DFT-HSE06 run on As dangling bond (backed by one Al, one Ga and one In) with added OH near the interface of Al2O3 on As-terminated In0.5Ga0.5As(001), 0.8 Å deep in In₀.₅Ga₀.₅As, measured from interface 2, its As-terminated (001) bottom face adjoining Al₂O₃ (remark: one site in one model; the carrier is trapped on other atoms nearby; the site was built around H, so may be tight; a lower structure may be missing; the passivant also bonds to other atoms; a nearby site is lower; a lower state of another sort isn't counted; not checked against measurements) finished: binding energy (positive if bound) relative to a free OH radical (charge 0 before and after) = 3.28 eV